Compound	Space group	Theory	Remark	Net moment [μB/atom]
NaFeF6	#102	r²SCAN+U	the magnetic order is undecided	0.38
Cu5ScS4	#10	r2SCAN	-	0.00
BaNd2PtO5	#127	PBE	4f moments left out	0.00
CuMnVS4	P-42c	r2SCAN	-	0.00
Sr6Sb3P	R-3c	r²SCAN+rVV10	-	0.00
Na3CrCl6	#163	r2SCAN	-	0.30
InCrO3	#148	r²SCAN+U	the magnetic order is undecided	0.60
Th2Mn2I	#63	r2SCAN	-	0.00
LiBiO2	#1	r2SCAN	-	0.00
NiFeCl4	#74	r²SCAN+rVV10	-	0.00
TaAsO4	#9	r2SCAN	-	0.00
PaPtSi	#164	r2SCAN	-	0.00
Li2RhF7	#66	PBE	-	0.20
skutterudite CoP3	-	r2SCAN	-	0.00
Cs2MgAs2	#72	r²SCAN+rVV10	-	0.00
Li17Mn7SeO25	Cm	r²SCAN+U	the magnetic order is undecided	0.44